First-principles data

1. SnS2 (I-42d): DFT (PBEsol) formation energy from the elements -0.3 eV atom⁻¹; vs observed: SnS2 (P-3m1): formation enthalpy = -153.6 kJ/mol (298 K)
2. Zn5S3Te2 (C2): SOGGA11 formation energy from the elements -0.5 eV atom⁻¹
3. NaCuHgSnS4 (I-4): MACE-MPA-0 (machine-learned potential) formation energy from the elements -0.5 eV atom⁻¹
4. gold indium gallium oxide (Au3In2GaO6) (C2/m): DFT-LDA (remark: doubtful: it includes the strain energy of another functional's geometry) formation energy from the elements -1.3 eV atom⁻¹
5. strontium platinum antimonide (SrPtSb2) (Cmmm): DFT (PBEsol) formation energy from the elements -0.7 eV atom⁻¹
6. AgScSiSe4 (I-4): PET-MAD-S 1.6 (machine-learned potential) formation energy from the elements -0.9 eV atom⁻¹
7. TaWVC3 (R3): r2SCAN meta-GGA formation energy from the elements -0.2 eV atom⁻¹
8. RuAgO3 (Pmmm): r2SCAN meta-GGA formation energy from the elements -0.8 eV atom⁻¹